rhombohedral La3Ru2 (R-3c), neutral H at an interstitial site, 30-atom simulation cell, La-rich chemical potentials
functional: HSE06
remark: doubtful: it includes the strain energy of another functional's geometry
formation energy: -0.32 eV

orthorhombic BeB2C2 (Pmmn), neutral Li at an interstitial site, supercell size: 40 atoms, reference: pure elements
functional: PBEsol
formation energy: -0.08 eV

monoclinic HgZn2SSe2 (Pm), neutral Zn vacancy (site 1 of 4), supercell size: 24 atoms, reference: pure elements
functional: HSE06
remark: doubtful: it includes the strain energy of another functional's geometry
formation energy: 4.23 eV

rhombohedral RbK2LaI6 (R3), neutral K vacancy (site 2 of 2), supercell size: 30 atoms, reference: pure elements
functional: r2SCAN
formation energy: 4.69 eV

triclinic Au5Ag4Zn4 (P-1), neutral Au vacancy (next to 8 Au and 4 Zn), supercell size: 26 atoms, reference: pure elements
functional: r²SCAN+SOC
remark: doubtful: it includes the strain energy of another functional's geometry
formation energy: 0.52 eV

rhombohedral KLi6BiO6 (R-3m), neutral O vacancy, supercell size: 28 atoms, reference: pure elements
functional: r2SCAN
remark: doubtful: two programs disagree under PBEsol
formation energy: 3.65 eV

monoclinic RbCuCl3 (rubidium copper trichloride) (C2/c), neutral H at an interstitial site, supercell size: 40 atoms, reference: pure elements
functional: PBEsol
formation energy: -0.38 eV

tetragonal RhPt2 (I4/mmm), neutral Pt vacancy, 27-atom simulation cell, Pt-rich chemical potentials
functional: PET-OMAD-S (machine-learned potential)
formation energy: 1.42 eV

monoclinic ordered W0.75Mo0.25Ge0.5Si1.5 (Pm), neutral Si vacancy (next to 2 Ge, 3 Si and 5 W), supercell size: 24 atoms, reference: pure elements
functional: r2SCAN
formation energy: 2.45 eV

rhombohedral Sr2PdZn (R3m), neutral Pd-on-Zn antisite defect, supercell size: 28 atoms, reference: pure elements
functional: HSE06
remark: doubtful: it includes the strain energy of another functional's geometry
formation energy: -0.59 eV

monoclinic IrAu2Zn5 (C2/m), neutral B at an interstitial site, supercell size: 32 atoms, reference: pure elements
functional: r2SCAN
formation energy: 1.32 eV

RhAgP2O8 (C2/m), neutral O vacancy (site 2 of 3), 36-atom cell, from the pure elements
functional: r2SCAN
remark: doubtful: it includes the strain energy of another functional's geometry
formation energy: 2.86 eV

tetragonal NaAlSi (P4/nmm), neutral Na vacancy, supercell size: 24 atoms, reference: pure elements
functional: LDA
remark: doubtful: it includes the strain energy of another functional's geometry
formation energy: 1.15 eV

trigonal Hf2Se3 (P-31c), neutral Hf vacancy (site 2 of 3), 40-atom simulation cell, Hf-rich chemical potentials
functional: r2SCAN
formation energy: 0.32 eV

monoclinic Ga4B3P7 (Cm), neutral P vacancy (site 6 of 7), supercell size: 42 atoms, reference: pure elements
functional: rMS-RPBEl
remark: doubtful: it includes the strain energy of another functional's geometry
formation energy: 2.62 eV

monoclinic Sc5AsTe5 (C2/m), neutral Sc vacancy (site 3 of 3), supercell size: 33 atoms, reference: pure elements
functional: r2SCAN
formation energy: 1.85 eV